BeO3Si (space group R-3c) | GGA-PBE | ΔH_f -2.48 eV atom⁻¹
Cl24F2Mn12Ni (space group P-3) | r2SCAN+U | ΔH_f -1.66 eV atom⁻¹
Mn3O12Sr3W2 (space group P1) | r2SCAN+U | ΔH_f -2.60 eV atom⁻¹
B2CEuNi2 (space group I4/mmm) | GGA-PBE | ΔH_f -0.39 eV atom⁻¹
MnO3Th (space group Pnma) | r2SCAN+U | ΔH_f -3.22 eV atom⁻¹
Cu2NaP (space group R-3m) | HSE06 | ΔH_f -0.23 eV atom⁻¹
FeMnO6Y2 (space group P21/m) | r2SCAN+U | ΔH_f -2.94 eV atom⁻¹
HfI6V (space group P-31m) | r2SCAN+rVV10 | ΔH_f -0.97 eV atom⁻¹
Cl3S (space group C2/m) | r2SCAN+D4 | ΔH_f -0.24 eV atom⁻¹
Bi2O8Pb5 (space group I4/mmm) | r2SCAN+rVV10 | ΔH_f -1.21 eV atom⁻¹
CaKMoS3 (space group C2/m) | r²SCAN | ΔH_f -1.42 eV atom⁻¹
N2PtSr3 (space group Pnma) | r²SCAN | ΔH_f -0.67 eV atom⁻¹
BiISe (space group P3m1) | r²SCAN | ΔH_f -0.49 eV atom⁻¹ [measured: BiISe (Pnma): formation enthalpy -27.2 kcal/mol (vapour pressure measurement)]
MnTa (space group R-3m) | r²SCAN | ΔH_f -0.07 eV atom⁻¹
BeClH (space group C2221) | r2SCAN+rVV10 | ΔH_f -0.87 eV atom⁻¹
AsCs2O6V (space group Pmc21) | LDA | ΔH_f -2.18 eV atom⁻¹